Calculations on CeFeCoGe2 (space group I-4m2) (-1% (001) biaxial strain) with DFT-PBEsol yield a lattice parameter along the a axis of 3.958 Å, a lattice parameter c of 9.990 Å, a volumetric mass density of 8.492 g/cc, a mean NN distance of 2.466 Å, a minimum distance from Ce to its nearest neighbors of 3.088 Å and a largest Ce–ligand distance in the first coordination shell of 3.187 Å.
In the lab, NiS2 (Pa-3) shows a = 5.676 Å (pyrite) and a density of 4.46 g/cm³ (vaesite, Ni-saturated phase, X-ray lattice data). With DFT-r2SCAN, we obtain for pyrite-type NiS2 (space group Pa-3) a lattice parameter along the a axis of 5.595 Å, a volumetric mass density of 4.657 g/cc and a mean NN distance of 2.157 Å.